With TM, we obtain for Cd_Mg (site 2 of 2) in Mg₄ScSe₅ (space group I4/mmm) (1/20 substitution) a density of states within about 0.4 eV of the Fermi energy of 0.238 states/eV per atom.

Calculations on Ag_Sc× in ScAg₂Sb (space group P4/mmm) (32-atom simulation cell) with DFT (PBEsol) yield a density of states within about 0.4 eV of the Fermi energy of 0.398 states/eV per atom.

With OFR2, we obtain for V_In× (13-fold site) in Zr₄MoIn₃ (space group P4/mmm) (32-atom simulation cell) a density of states within about 0.4 eV of the Fermi energy of 0.660 states/eV per atom.

Calculations on a neutral P interstitial in Sr2NiCuP2 (space group P-6m2) (24-atom cell) with HSEsol yield a density of states within about 0.4 eV of the Fermi energy of 0.180 states/eV per atom.

Calculations on Cd_Ga (site 7 of 7) in Ti₅Ga₁₁ (space group P4mm) (4.55% Cd doping) with r2SCAN meta-GGA yield a density of states within about 0.4 eV of the Fermi energy of 0.377 states/eV per atom.

Calculations on monoclinic Nb₆C₅ with SG4 yield a density of states within about 0.4 eV of the Fermi energy of 0.352 states/eV per atom.

With rVV10, we obtain for Rh_Pt (3-fold site) in Pt₂S₃ (space group R3̄m) (1/12 substitution) a density of states within about 0.4 eV of the Fermi energy of 0.277 states/eV per atom.

Calculations on Zn_Ga (5-fold site) in La₂Cu₄Ga₃Sn (space group C222) (1/9 substitution) with r2SCAN meta-GGA yield a density of states within about 0.4 eV of the Fermi energy of 0.501 states/eV per atom.

Calculations on a neutral Se-on-Te antisite in Mo2Se3Te (space group Pm) (24-atom cell) with HSEsol (remark: doubtful: the average over energy may be far from the value at the Fermi level itself, and can even change the other way) yield a density of states within about 0.4 eV of the Fermi energy of 0.138 states/eV per atom.

With DFT-LDA, we obtain for Sb_Bi (12-fold site) in Ba₂GaBi₅ (space group I4mm) (1/20 substitution) (remark: doubtful) a density of states within about 0.4 eV of the Fermi energy of 0.452 states/eV per atom.

Calculations on a neutral Fe-on-Pd antisite (site 4 of 5) in NbFePd14 (space group P4/mmm) (32-atom cell) with HSE12s (remark: doubtful: the cells may be in different spin or electronic states, so their differences needn't come from the stated change) yield a density of states within about 0.4 eV of the Fermi energy of 0.452 states/eV per atom, a spin polarization near the Fermi level of -19.71 %, a total magnetization of the cell of 13.33 μ_B and a maximum atom-resolved spin moment of 3.765 μ_B.

Calculations on Pb substituting for Ti in TiAl3N4 (space group I4/mmm) (12.5% Pb) with DFT (PBEsol) yield a density of states within about 0.4 eV of the Fermi energy of 0.293 states/eV per atom.